Computed values

* TlPbI3 (Cmcm), on the r2SCAN+rVV10 structure: CAM-B3LYP theoretical lowest direct bandgap 5.30 eV [experiment: band gap 2.3 eV]
* orthoferrite FeYbO$_3$ (Pnma): r²SCAN E$_f$ -2.58 eV atom⁻¹